We ran HSE06 hybrid DFT on a Ca–Cd defect pair (Ca_{Ga}–Cd_{Ga}) in gallium(III) nitride (spin state with total moment 0 μB for defect charge 0 and 1 μB for defect charge -1) (remark: the spin is unsure; may be a broken-symmetry spin state; from an extrapolated curve; such barriers missed their lab check, and real ones can be far lower) and found that its classical capture barrier from the configuration-coordinate curves (hole capture at charge -1) is 0.01 eV and its Marcus capture barrier (hole capture at charge -1) is 0.01 eV.

We ran DD-r2SCAN on C on O's site next to interstitial H in β-Ga2O3 (C2/m) (on the O site with 3 Ga neighbours at a mean 1.91 Å, net spin 0 μB at charge +1 and 1 μB at charge 0, in a metastable form at charge +1) (remark: a lower electronic state was found; one charge is never the lowest (negative U); one vibration describes it poorly; from an extrapolated curve; such barriers missed their lab check, and real ones can be far lower) and found that its classical capture barrier from the configuration-coordinate curves (electron capture at charge +1) is 0.83 eV and its Marcus capture barrier (electron capture at charge +1) is 0.08 eV.